Simulation summary

| formula | space group | functional | remark | theoretical bandgap energy [eV] |
|---|---|---|---|---|
| Au1 Pd1 Pt10 | C2/m | GGA-PBEsol | - | 0.00 |
| Fe1 N2 | Pnnm | SCAN+rVV10 | doubtful: it relaxed to a cell whose proportions differ from the given one's by over 8% | 0.00 |